First-principles data

free-standing (100) slab of antipolar orthorhombic (Pbca) Hf0.5Zr0.5O2 with 6 cation layers, alternating Hf/Zr planes, NH replacing O at a coverage of 1 per 27 Å² per side, indexed to a 10.0 × 5.2 × 5.1 Å cell; r2SCAN+rVV10 (remark: not checked against measurements; sensitive to the arrangement of H; the k-mesh can miss a band edge); ionisation energy (mean of both faces) 5.75 eV; electron affinity (mean of both faces) 2.60 eV; computed band gap (counting any surface states) 3.1 eV
free-standing (100) slab of antipolar orthorhombic (Pbca) ZrO2 with 7 cation layers, pristine surface, indexed using lattice parameters 10.1, 5.3 and 5.1 Å; r2SCAN+rVV10 (remark: not checked against measurements; the k-mesh can miss a band edge); ionisation energy (face with the higher vacuum level) 7.39 eV; ionisation energy (face with the lower vacuum level) 7.28 eV; electron affinity (face with the higher vacuum level) 3.57 eV; electron affinity (face with the lower vacuum level) 3.47 eV; computed band gap (counting any surface states) 3.8 eV
a free-standing (011) film of 8 cation layers cut from polar orthorhombic (Pca21) HfO2, polar axis c, with 1 × (NH2⁻ added on the positive face and H⁺ added on the negative face) per 37 Å² cell; one-shot HSE06 on r2SCAN+rVV10 orbitals and geometries (remark: not checked against measurements; sensitive to the arrangement of H; the k-mesh can miss a band edge); ionisation energy (polarization's positive face) 6.50 eV; ionisation energy (polarization's negative face) 5.54 eV; electron affinity (polarization's positive face) 2.20 eV; electron affinity (polarization's negative face) 1.23 eV; computed band gap (counting any surface states) 4.3 eV